Calculated properties

| crystal | space group | functional | result | experiment |
|---|---|---|---|---|
| orthorhombic YCrO3 | - | r2SCAN+U | largest spin moment within a sphere 2.38 μB; mean spin splitting in the top 1 eV of filled states 0.020 eV; mean spin splitting in the bottom 1 eV of empty states 0.014 eV; best other order less best altermagnet 3.0 meV per magnetic atom | ordered moment = 3 μB (orthorhombic perovskite, for Cr, neutron diffraction) |
| K3Na3MnI8 | R-3m | r2SCAN+U+rVV10 | largest spin moment within a sphere 4.68 μB | - |
| tetragonal FeIr5In4 | #123 | r2SCAN meta-GGA | largest spin moment within a sphere 3.42 μB | - |
| orthorhombic Mg5MnAg6 | #71 | r2SCAN meta-GGA | largest spin moment within a sphere 4.30 μB | - |
| MgIrO4 | P21/c | r2SCAN meta-GGA | largest spin moment within a sphere 0.76 μB; best other order less best altermagnet -6.1 meV per magnetic atom | - |
| triclinic Gd(NH3)Br3 | #2 | r2SCAN+rVV10 | largest spin moment within a sphere 6.91 μB | - |
| Co2P2O7 | P21/c | r2SCAN+U | largest spin moment within a sphere 2.62 μB; best other order less best altermagnet -3.0 meV per magnetic atom | - |
| tetragonal Sc2VAuN | #123 | r2SCAN meta-GGA | largest spin moment within a sphere 1.43 μB | - |
| monoclinic NiFeNbO4F2 | #6 | r2SCAN+U | largest spin moment within a sphere 3.93 μB | - |
| monoclinic Ba3Sn2MoO9 | #12 | r2SCAN+U | largest spin moment within a sphere 1.11 μB | - |
| rhombohedral NaCoF6 | #166 | r2SCAN+U | largest spin moment within a sphere 1.52 μB | - |
| tetragonal Ti2VPd | #123 | r2SCAN meta-GGA | largest spin moment within a sphere 1.28 μB | - |
| Cu(NH3)2Cl2 | Cmcm | r2SCAN+U+rVV10 | largest spin moment within a sphere 0.64 μB | - |
| rhombohedral Gd6SeO12 | #148 | r2SCAN meta-GGA | largest spin moment within a sphere 6.82 μB | - |
| orthorhombic VCrB4 | #71 | r2SCAN meta-GGA | largest spin moment within a sphere 1.98 μB | - |
| triclinic Bi2MnFeO6 | #1 | r2SCAN+U | largest spin moment within a sphere 3.89 μB | - |